DFT results

CrPd12Sb3 [P4/mmm]
functional: r2SCAN
density of states at the Fermi level: 0.30 per eV per atom